* α-cristobalite SiO₂(101) surface with 4.9 single silanol groups per nm², band of the antisymmetric C-H stretch of CH3 bonded to C (2 modes per cell) at the reacting site after the step O-H* + Hf(MeCp)2Me(OMe) → O-Hf(MeCp)Me(OMe)* + MeCpH, cell area 1.6 nm²: r2SCAN+rVV10 (remark: not checked against measurements; the product may have lower forms) absolute IR intensity A per cell (E-field perpendicular to the surface) 5.9 km/mol